* SnSi2O6 (C2): r²SCAN+D3(BJ) (remark: doubtful: it includes the strain energy of another functional's geometry) formation energy referenced to the P3221 phases of SiO2 and SnO2 3.203 meV per atom